Calculated properties

InZr6Si [P-6m2] by r²SCAN => density ρ 6.759 g/cm^3, ⟨d_NN⟩ 3.045 Å, a 6.203 Å, lattice parameter c 5.090 Å, mean distance d_avg of the 12 nearest atoms from the In site 3.101 Å
CuAg2NTe4 [I-4] by PET-MAD-S 1.6 (machine-learned potential) (remark: doubtful: it relaxed to a cell whose proportions differ from the given one's by over 8%) => V/N 25.4 Å³ per atom
La2SiO5 [C2/c], ε_biax = -1.5% in the (001) plane by HSE06 => average electron effective mass 0.69 mₑ
Zn2BaAs2 [P-3m1], ε_biax = +1% in the (0001) plane by r2SCAN-L => median of the optical transition energies 3.254 eV, energy relative to the unstrained structure 0.904 meV/atom, avg. in-plane stress (+ = tension) 1.016 GPa
Ir2NpSi2 [P4/nmm], +0.75% uniaxial deformation along [001] by r²SCAN (remark: not the ground state) => net magnetic moment μ 0.73 μ_B/atom
ZnAg4Sc5 [P4/mmm], -3% uniaxial deformation along [110] by r2SCAN+SOC => N(E) within ~0.2 eV of E_F 0.725 states/eV per atom
MoWSe6 [P3m1] by r²SCAN => formation energy per atom 0.09 eV/atom
CoTa3 [Cmcm], at the lattice parameters of Ta3Rh by r²SCAN => N(E) within ~0.2 eV of E_F 0.833 states/eV per atom, electron spin polarization in an energy window around E_F 19.61 %, max. atomic spin moment m_s 1.579 μ_B
NiN4H6O4 [C2/m], under 4 GPa pressure by r²SCAN (remark: doubtful) => average electron effective mass 1.45 mₑ
Co8BC3 [C2/m], spins alternating (010) planes by HSE06 => N(E) within ~0.4 eV of E_F 0.201 states/eV per atom, electron spin polarization in an energy window around E_F -8.69 %, max. atomic spin moment m_s 1.631 μ_B
tetragonal scheelite VBiO4, ε_biax = +1.6% in the (001) plane by DSH => calculated direct gap E_g,dir 4.160 eV
TaCo4Si5 [P4/mmm] by HSE06 (remark: without LO-TO splitting) => highest optical phonon frequency at Γ 453 1/cm
TiO [P-62m], -1.5% biaxial strain in the (0001) plane by HSE03 => calculated energy band gap 0.00 eV
A15 V3Pt [Pm-3n], -2% biaxial strain in the (001) plane by PET-OMat-S (machine-learned potential) => energy relative to the unstrained structure 14.90 meV/atom, avg. in-plane stress (+ = tension) -8.936 GPa
CdNiF6 [R-3] by r²SCAN (remark: doubtful) => average electron effective mass 3.85 mₑ
NbTaSr4O9 [P3c1] by r²SCAN => V/N 15.3 Å³ per atom
NbTi3Si2 [Fmm2] by LDA (remark: doubtful: it includes the strain energy of another functional's geometry) => formation energy per atom -0.71 eV/atom
Al8Fe4Hf [I4/mmm], under 10 GPa pressure by r²SCAN => calculated energy band gap 0.00 eV
NbTaLa2O8 [P2], strained +2.25% in shear between [100] and [010] by r²SCAN => hole conductivity effective mass (directional harmonic mean) 1.953 mₑ, energy relative to the unstrained structure 1.277 meV/atom, tangential stress 1.317 GPa
Pt7Pb [Fm-3m], +2% biaxial strain in the (110) plane by MS-B86bl (remark: doubtful: the average over energy may be far from the value at the Fermi level itself, and can even change the other way) => N(E) within ~0.2 eV of E_F 1.146 states/eV per atom
Al6PSb5 [Pmmm] by SCAN+rVV10 (remark: doubtful: it includes the strain energy of another functional's geometry) => formation energy per atom 0.17 eV/atom
TaHf5SiC3 [P3m1] by PBEsol => formation energy per atom -0.57 eV/atom
Ta2BaAs2O11 [R-3m], strained +1.5% in shear between [1-100] and [11-20] by PBEsol => energy relative to the unstrained structure 0.539 meV/atom, tangential stress 0.809 GPa
LaYSbBi [R3m] by PBEsol => V/N 31.9 Å³ per atom